DFT results

formula & symmetry & observed & theory & unit cell dimension a [Å] & lattice constant c [Å] \\
\hline
tetragonal scheelite BiVO4 & I41/a & a = 5.147, c = 11.722 Å (tetragonal scheelite type) & r²SCAN+D4 & 5.111 & 11.576 \\
Cr$_{2}$AlC MAX phase & - & a = 2.86, c = 12.82 Å (H phase) & optB88-vdW & 2.850 & 12.670 \\